Calculated properties

* ordered TiGe₀.₇₅Si₀.₂₅O₄ (P4̄2m), (001) facet: r²SCAN surface energy per unit area 2.14 J/m^2
* Sr₄Bi₂Te (I4̄2d), (100) facet, alternate slab termination: r²SCAN+rVV10 (remark: may be polar) surface energy per unit area 0.82 J/m^2
* LuBO₃ (R3̄c), (101̄4) facet: r²SCAN surface energy per unit area 1.17 J/m^2
* Sn₃Te₂Se (Pnma), (310) facet: r²SCAN+rVV10 surface energy per unit area 0.36 J/m^2